Computed values

cubic cesium indium plutonium bromide (Cs₄In₃PuBr₁₂) (Im3̄m, #229) | r2SCAN+U | electrons per atom (filled shells, Cs 5p) 6.0 | band centre from the Fermi level (filled shells, Cs 5p) -9.38 eV | electrons per atom (filled shells, In 5s) 1.5 | band centre from the Fermi level (filled shells, In 5s) -4.15 eV | electrons per atom (filled shells, In 5p) 1.2 | electrons per atom (filled shells, Pu 6d) 2.0
orthorhombic intermetallic MnCoNi₄ (Pmmm, #47) | r²SCAN (remark: metallic, and in good metals electrons carry most of the heat) | bulk over shear modulus 2.09 | longitudinal sound speed 5.97 km/s | transverse sound speed 3.23 km/s | mean sound speed 3.60 km/s | Debye temperature 481 K | minimum lattice thermal conductivity 1.4 W/(m K)